* ordered Sn0.5Ge0.5SSe [No. 8], two-dimensional crystal, 1 ML: revPBE+D3(BJ) electron affinity χ 5.64 eV
* BO2N [No. 25], two-dimensional crystal, 1 ML: PBE+D4 (remark: doubtful) electron affinity χ 7.21 eV